Computed values

Mg4As3 [I-43d], Pb substituting for Mg, 1 in 16 by GGA-PBEsol -> near-Fermi-level density of states (DOS, window half-width ≈ 0.4 eV) 0.482 states/eV per atom
Ga2SeS, 2D form by vdW-DF2 -> E_vac − E_VBM 6.3 eV
CaAg2Ga [No. 166], (10-10) surface plane, 7.8 Å film by r²SCAN -> average distance from each atom to its closest neighbor 2.805 angstrom, height difference between the highest and lowest nuclei in the film 6.344 angstrom, shortest interatomic distance d_min 2.626 angstrom
rhombohedral trinickel carbide, N_C defect, 1 in 8 by HSE06 -> ΔE_sub -0.1 eV
Ti6Ir7Al16 [No. 225], Pd_Ir defect (site 1 of 2), 1 in 7 by GGA-PBEsol -> near-Fermi-level density of states (DOS, window half-width ≈ 0.4 eV) 0.464 states/eV per atom
In4Bi3SbO8 [No. 166] by r²SCAN -> computed electronic band gap 0.0 eV
Pb2AsI [R3m], Sn substituting for As, 1 in 7 by AM05 (remark: doubtful: it includes the strain energy of another functional's geometry) -> ΔE_sub 0.7 eV
Sn3Ge7C2 [No. 8], Sb_Sn defect (site 1 of 3), 1 in 9 by r²SCAN -> lattice constant a 14.25 angstrom, length of lattice vector b 3.954 angstrom, cell parameter along the c axis 9.517 angstrom, average bond length at the dopant site (4 nearest neighbors) 2.635 angstrom, relative variation of the volume per atom 0.227 %
Hf3Zn2 [No. 123], (110) surface plane, 9.1 Å film by r²SCAN -> near-Fermi-level density of states (DOS, window half-width ≈ 0.2 eV) 0.885 states/eV per atom
HfZr2Au [P4/mmm] by r²SCAN -> average volume per atom 21 Å³ per atom
V3AlC2 [No. 194] by GGA-PBEsol -> near-Fermi-level density of states (DOS, window half-width ≈ 0.4 eV) 0.499 states/eV per atom
chromium sesquioxide (Cr2O3) [No. 71], (010) surface plane, 5.8 Å film by PBEsol+SOC (remark: not the ground state) -> magnetization M 1.2 μ_B/atom